DFT results

Q: What does r²SCAN give for CuGe3 in No. 65?
A: The formation energy is 0.1 eV per atom.

Task: estimate the r²SCAN result for CoAl3O6 in No. 155.
Answer: formation energy -2.8 eV per atom

Q: What does r2SCAN+rVV10 give for ZrV2S5 in No. 2?
A: The formation energy is -1.4 eV per atom.

Q: What does r2SCAN+rVV10 give for Sr3Ag2Hg2P4 in P-3m1?
A: The formation energy is -0.7 eV per atom.